First-principles data

We ran LDA on monoclinic BiScSb2Se2Te4 (Pm) (remark: doubtful: it includes the strain energy of another functional's geometry) and found that its excess enthalpy over a mechanical mixture of Pm ScSb3Se2Te4 and Pm ScBi3Se2Te4 is -4.415 meV per atom.